| Crystal | Space group | Case | Theory | Unit-cell parameter a [Å] | Lattice parameter c [Å] | D_calc [g/cm3] | avg. NN distance r_NN [Å] | Distance from oxygen to the closest atom in its first coordination shell [Å] | First-shell O bond distance (max.) [Å] |
|---|---|---|---|---|---|---|---|---|---|
| BaPbSr2Hf4O12 | I4/mmm | (001) biaxial strain, ε = +1% | r2SCAN | 5.889 | 16.42 | 8.316 | 2.231 | 2.036 | 2.082 |